DFT results

## amorphous InGaZnO4 of low density (5.24 g/cm³), Zn atom (neighbours O at 1.90, 1.95 and 2.06 Å; H at 1.64 Å; nearest metal Zn at 2.82 Å; 1.64 Å from the defect) at an O vacancy holding one H (charge 0; as H on metal; the missing O was bonded to 1 Ga and 2 Zn; nearest metals Ga at 1.8 Å, Zn at 1.9 Å, Zn at 2.1 Å, Zn at 2.8 Å and Zn at 3.8 Å)
HSE06 on r2SCAN geometries results
remark: a learned potential made the glass; it may ionize in a larger cell; this form is never the stable one in HSE06
s-orbital spin population in the atom's PAW sphere: 0.009 electrons
p spin population ρp inside the atom's PAW sphere: 0.011 electrons
spin-up minus spin-down d occupation in the atom's PAW sphere: 0.007 electrons